Simulation summary

According to PW91, TaNbN2 [P-3m1] has a density of states within about 0.2 eV of the Fermi level of 0.496 states/eV per atom.
According to r²SCAN, Pt₂MgCoO₄ [P2/m] (remark: doubtful: the average over energy may be far from the value at the Fermi level itself, and can even change the other way) has a density of states within about 0.2 eV of the Fermi level of 0.475 states/eV per atom.
According to r2SCAN+rVV10, Ni2Ge [P63/mmc] (at 4.5 GPa) has a density of states within about 0.2 eV of the Fermi level of 0.571 states/eV per atom.
According to WC+SOC, NiAs-type RhTe has a density of states within about 0.2 eV of the Fermi level of 0.617 states/eV per atom.
According to GGA-PBE, TiNbC₂ [R3̄m] has a density of states within about 0.2 eV of the Fermi level of 0.314 states/eV per atom and a mean Fermi velocity of 6.231 10⁵ m/s.
At the optB88-vdW level, MoReSe₄ [P6̄m2] shows a density of states within about 0.2 eV of the Fermi level of 0.560 states/eV per atom.
According to GGA-PBEsol, Pr₂AuO₄ [I4/mmm] has a density of states within about 0.2 eV of the Fermi level of 1.973 states/eV per atom, a spin polarisation near the Fermi level of 97.36 % and a largest spin moment on one atom of 1.814 μB.
At the GGA-PBE level, TiVO₄ [I4̄m2] (-3.6% uniaxial strain along [001]) (remark: doubtful: the average over energy may be far from the value at the Fermi level itself, and can even change the other way) shows a density of states within about 0.2 eV of the Fermi level of 0.536 states/eV per atom and a spin polarisation near the Fermi level of 92.31 %.
According to GGA-PBE, Fe₃CoB₄ [Pm] (+2% uniaxial strain along [001], other dimensions held) has a density of states within about 0.2 eV of the Fermi level of 0.685 states/eV per atom, a spin polarisation near the Fermi level of -68.13 %, a largest spin moment on one atom of 1.373 μB, an energy relative to the unstrained cell of 3.470 meV/atom and a uniaxial stress, positive in tension of 7.055 GPa.
At the GGA-PBEsol level, Fe₂IrNi₂ [R3̄m] (remark: not the ground state) shows a density of states within about 0.2 eV of the Fermi level of 1.141 states/eV per atom, a spin polarisation near the Fermi level of -16.01 % and a largest spin moment on one atom of 2.319 μB.
According to DFT-LDA, Pb3Si5 [Amm2] has a density of states within about 0.2 eV of the Fermi level of 0.262 states/eV per atom.
At the GGA-PBEsol level, TaNbCN [P6̄m2] (+2% biaxial strain in the (0001) plane, other dimensions held) shows a density of states within about 0.2 eV of the Fermi level of 0.520 states/eV per atom, an energy relative to the unstrained cell of 19.56 meV/atom and a mean in-plane stress, positive in tension of 14.15 GPa.
At the DFT-LDA level, Sn₃C₂ [R3m] shows a density of states within about 0.2 eV of the Fermi level of 0.206 states/eV per atom.
At the GGA-PBEsol level, TaPtS₄ [P2/m] shows a density of states within about 0.2 eV of the Fermi level of 0.551 states/eV per atom.
At the LDA (VWN) level, rammelsbergite (NiAs₂) [Pnnm] (+1.6% biaxial strain in the (001) plane) shows a density of states within about 0.2 eV of the Fermi level of 0.414 states/eV per atom.
According to revPBE, NbSF₂ [P4/mmm] (-4.5% biaxial strain in the (001) plane) has a density of states within about 0.2 eV of the Fermi level of 0.413 states/eV per atom, a mean Fermi velocity of 5.445 10⁵ m/s, an energy relative to the unstrained cell of 75.03 meV/atom and a mean in-plane stress, positive in tension of -15.18 GPa.
According to DFT-LDA, cubic CaVO3 [Pm-3m] has a density of states within about 0.2 eV of the Fermi level of 0.285 states/eV per atom and a largest spin moment on one atom of 0.000 μB.
At the LDA (VWN) level, ZrN [P63/mmc] shows a density of states within about 0.2 eV of the Fermi level of 0.350 states/eV per atom and a mean Fermi velocity of 5.609 10⁵ m/s.
At the GGA-PBEsol level, InSb [P4/mmm] (remark: doubtful) shows a density of states within about 0.2 eV of the Fermi level of 0.521 states/eV per atom and a mean Fermi velocity of 10.85 10⁵ m/s.
At the WC level, Ta₃WC₄ [R3̄m] shows a density of states within about 0.2 eV of the Fermi level of 0.339 states/eV per atom.
At the r²SCAN level, gray antimony (Sb) (at 8 GPa) (remark: doubtful) shows a density of states within about 0.2 eV of the Fermi level of 0.188 states/eV per atom.
According to PW91, KLaSn₂S₆ [P4/mmm] has a density of states within about 0.2 eV of the Fermi level of 0.210 states/eV per atom.
According to r²SCAN, AgCu₃InBi [P6̄m2] has a density of states within about 0.2 eV of the Fermi level of 0.305 states/eV per atom.
At the r2SCAN+SOC level, Th₃Ge₂ [P4/mbm] shows a density of states within about 0.2 eV of the Fermi level of 0.801 states/eV per atom.
According to WC, AgPt₇ [Fm3̄m] (remark: doubtful) has a density of states within about 0.2 eV of the Fermi level of 1.225 states/eV per atom.
According to LAK, SbAl₃N₄ [P4̄3m] has a density of states within about 0.2 eV of the Fermi level of 0.255 states/eV per atom.
At the GGA-PBEsol level, Mn6AgZnN2 [P4/mmm] (+2.4% uniaxial strain along [100], other dimensions held) shows a density of states within about 0.2 eV of the Fermi level of 0.869 states/eV per atom, a spin polarisation near the Fermi level of -6.05 %, a largest spin moment on one atom of 3.196 μB, an energy relative to the unstrained cell of 5.987 meV/atom and a uniaxial stress, positive in tension of 6.972 GPa.
At the vdW-DF2 level, TiOsP [P-62m] (-3% biaxial strain in the (10-10) plane) (remark: doubtful: the average over energy may be far from the value at the Fermi level itself, and can even change the other way) shows a density of states within about 0.2 eV of the Fermi level of 0.774 states/eV per atom.
According to LAK, HfCrNO [R3m] (on the lattice of HfTiNO) has a density of states within about 0.2 eV of the Fermi level of 0.362 states/eV per atom, a mean Fermi velocity of 2.940 10⁵ m/s, a spin polarisation near the Fermi level of -90.23 % and a largest spin moment on one atom of 1.393 μB.
According to GGA-PBE, NiAs-type TiTe [P63/mmc] has a density of states within about 0.2 eV of the Fermi level of 0.723 states/eV per atom.
At the GGA-PBE level, Li₃Ag₃PAs [P3m1] (-0.5% uniaxial strain along [0001]) shows a density of states within about 0.2 eV of the Fermi level of 0.040 states/eV per atom.
According to GGA-PBE, ordered Sc₂RuIn₀.₅Al₀.₅ [Pmmm] has a density of states within about 0.2 eV of the Fermi level of 0.372 states/eV per atom.